With HSE06 ΔSCF on r2SCAN+rVV10 geometries, we obtain for a surface Al atom (bonded to 5 O; 1.5 Å below the adsorbate-free surface's top heavy atom) beside reacted SiMe3(OH) (split into C2H7OSi (on Al and O) and CH3 (on Al)) on bare α-Al<sub>2</sub>O<sub>3</sub> (0001) substrate (coverage = 0.73/nm2) (remark: its lab check passed, but had no case like this; other products may be lower) an Al 2p3/2 relative binding energy (substrate line set to zero) of 0.26 eV.